Calculated properties

ordered Y<sub>2</sub>HfAs<sub>1.5</sub>P<sub>1.5</sub> [No. 8] by PBEsol → volume 21.1 Å³ per atom
Sc<sub>5</sub>Bi<sub>4</sub>Te [No. 87] by PET-MAD-S 1.6 (machine-learned potential) → volume 27.0 Å³ per atom